Calculated properties

Task: estimate the r2SCAN result for PaLaN2Te (I4mm, No. 107) (at 300 K).
Answer: median group velocity of heat-carrying phonons along the direction of lowest thermal conductivity 1.8 km/s and median lifetime of phonons carrying heat along the worst-conducting direction 19 ps

Task: estimate the r2SCAN+rVV10 result for AlCuP2S6 (R3, No. 146).
Answer: vibrational Helmholtz free energy at 50 K 51 meV per atom, vibrational Helmholtz free energy at 100 K 49 meV per atom, vibrational Helmholtz free energy at 200 K 36 meV per atom, vibrational Helmholtz free energy at 298 K 15 meV per atom, vibrational Helmholtz free energy at 600 K -90 meV per atom and vibrational Helmholtz free energy at 1000 K -285 meV per atom

Q: What does r2SCAN give for ZnAgTlF6 (P-31c, No. 163) (at 300 K)?
A: The cubic force at classical thermal amplitudes (% of harmonic) is 26, the four-phonon percentage of the total scattering rate of heat-carrying phonons is 21 and the tunnelling contribution as a percentage of thermal conductivity is 38.

Task: estimate the PBEsol + spin-orbit coupling result for ZrSn2 (Fddd).
Answer: ħω_max 27 meV